Computed values

An O atom (bonded to 2 In and 1 Zn; 2.92 Å from the defect) at an O vacancy (charge 0; the missing O was bonded to 2 In, 1 Ga and 1 Zn; nearest metals Zn at 1.8 Å, Ga at 1.9 Å, In at 2.6 Å, In at 2.6 Å and Ga at 3.3 Å) in low-density amorphous InGaZnO4 (4.75 g/cm³) was studied in DFT-r2SCAN (remark: not checked against measurements; a learned potential made the glass; with the core hole its sign may differ), where its initial-state O 1s core-level binding energy shift relative to the O average in the defect-free film equals -0.52 eV and its O 1s BE shift (initial state only, same atom, defective minus pristine) equals 0.06 eV.